DFT results

a-InGaZnO4 model prepared by cooling at 3 K/ps, O atom (bonded to 1 In, 1 Ga and 2 Zn; 3.16 Å from the defect) at an O vacancy (charge 0; the missing O was bonded to 1 Ga and 3 Zn; nearest metals Ga at 1.6 Å, Zn at 1.8 Å, Zn at 1.8 Å, Zn at 3.1 Å and Ga at 3.4 Å) | HSE06 on r2SCAN geometries (remark: such values missed their lab check; a learned potential made the glass) | quadrupole coupling C_Q of ¹⁷O: 2.80 MHz